Simulation summary

AlRh in #221, Li dissolved, rich limits set by the pure elements or spontaneous vacancies, ignoring other compounds by RPBE on r²SCAN geometries (remark: the same calculation in r2SCAN missed its lab check; may not be converged with the cell's size; this route is in doubt) → activation energy for Al-vacancy-mediated diffusion at equilibrium under Rh-rich conditions, referenced to the most stable site 2.20 eV, activation energy for Al-vacancy-mediated diffusion at equilibrium under Al-rich conditions, referenced to the most stable site 4.11 eV
Al2Au in #225, Sc dissolved, rich limits set by the pure elements or spontaneous vacancies, ignoring other compounds by r²SCAN (remark: this method missed its lab check) → activation energy for Al-vacancy-mediated diffusion at equilibrium under Au-rich conditions, referenced to the most stable site 2.13 eV, activation energy for Al-vacancy-mediated diffusion at equilibrium under Al-rich conditions, referenced to the most stable site 2.85 eV